DFT results

[DFT (r2SCAN)] CaPtGa intermetallic in P63/mmc, hexagonal: unscreened Drude plasma energy = 6.34 eV, smallest principal Drude plasma energy ħω_p = 5.16 eV, lowest plasmon excitation energy = 11.49 eV, Q_LSP (−ε′/ε″) at 633 nm = 0.78, absorptance averaged over the solar spectrum in the opaque limit = 33 %, T_vis of a 10 nm film = 43 %
[DFT (r2SCAN)] PdAgZn2 intermetallic in P2/m, monoclinic: unscreened Drude plasma energy = 7.55 eV, smallest principal Drude plasma energy ħω_p = 6.95 eV, Q_LSP (−ε′/ε″) at 633 nm = 3.0, absorptance averaged over the solar spectrum in the opaque limit = 20 %, T_vis of a 10 nm film = 52 %, energy width ΔE of the hyperbolic window = 0.00 eV
[DFT (r2SCAN)] CaPd2Ag intermetallic in P4/mmm, tetragonal: unscreened Drude plasma energy = 5.28 eV, smallest principal Drude plasma energy ħω_p = 5.18 eV, lowest plasmon excitation energy = 8.61 eV, interband absorption edge = 0.87 eV, Q_LSP (−ε′/ε″) at 633 nm = 0.14, absorptance averaged over the solar spectrum in the opaque limit = 46 %
[DFT (r2SCAN)] Y3Au2In3 in P-62m: unscreened Drude plasma energy = 4.08 eV, smallest principal Drude plasma energy ħω_p = 3.08 eV, lowest plasmon excitation energy = 12.83 eV, Q_LSP (−ε′/ε″) at 633 nm = 0.56, absorptance averaged over the solar spectrum in the opaque limit = 38 %, T_vis of a 10 nm film = 32 %
[DFT (r2SCAN)] HfNi2Cu intermetallic in I4/mmm, tetragonal: unscreened Drude plasma energy = 4.60 eV, smallest principal Drude plasma energy ħω_p = 4.42 eV, lowest plasmon excitation energy = 12.76 eV, interband absorption edge = 0.49 eV, absorptance averaged over the solar spectrum in the opaque limit = 45 %, T_vis of a 10 nm film = 18 %
[DFT (r2SCAN)] Mg3AgAu12 intermetallic in P4/mmm, tetragonal: unscreened Drude plasma energy = 7.65 eV, smallest principal Drude plasma energy ħω_p = 7.34 eV, Q_LSP (−ε′/ε″) at 633 nm = 2.4, absorptance averaged over the solar spectrum in the opaque limit = 20 %, T_vis of a 10 nm film = 47 %, energy width ΔE of the hyperbolic window = 0.00 eV
[DFT (r2SCAN)] TiVSi in Pnma: unscreened Drude plasma energy = 3.39 eV, smallest principal Drude plasma energy ħω_p = 2.70 eV, lowest plasmon excitation energy = 19.29 eV, absorptance averaged over the solar spectrum in the opaque limit = 44 %, T_vis of a 10 nm film = 23 %, energy width ΔE of the hyperbolic window = 0.00 eV
[DFT (r2SCAN)] MnNiCuGa in F-43m: unscreened Drude plasma energy = 6.81 eV, lowest plasmon excitation energy = 14.92 eV, Q_LSP (−ε′/ε″) at 633 nm = 0.28, absorptance averaged over the solar spectrum in the opaque limit = 37 %, T_vis of a 10 nm film = 39 %, average interband ε₂ between 800 and 2500 nm = 14
[DFT (r2SCAN)] Y3Ni2Al9 intermetallic in Immm, orthorhombic: unscreened Drude plasma energy = 3.76 eV, smallest principal Drude plasma energy ħω_p = 2.60 eV, lowest plasmon excitation energy = 15.08 eV, absorptance averaged over the solar spectrum in the opaque limit = 43 %, T_vis of a 10 nm film = 20 %, energy width ΔE of the hyperbolic window = 0.00 eV
[r²SCAN+rVV10] La4P3S in Cmmm: unscreened Drude plasma energy = 3.42 eV, lowest plasmon excitation energy = 1.09 eV, transparency bandwidth above the plasmon resonance = 0.37 eV, absorptance averaged over the solar spectrum in the opaque limit = 67 %, T_vis of a 10 nm film = 52 %, energy width ΔE of the hyperbolic window = 0.00 eV
[DFT (r2SCAN)] Nb5Ni in Cmmm: unscreened Drude plasma energy = 4.10 eV, smallest principal Drude plasma energy ħω_p = 3.66 eV, lowest plasmon excitation energy = 11.88 eV, Q_LSP (−ε′/ε″) at 633 nm = 0.57, absorptance averaged over the solar spectrum in the opaque limit = 29 %, T_vis of a 10 nm film = 14 %
[DFT (r2SCAN)] NiIr8 in I4/mmm: unscreened Drude plasma energy = 6.09 eV, smallest principal Drude plasma energy ħω_p = 6.00 eV, Q_LSP (−ε′/ε″) at 633 nm = 0.66, absorptance averaged over the solar spectrum in the opaque limit = 20 %, T_vis of a 10 nm film = 9 %, energy width ΔE of the hyperbolic window = 0.00 eV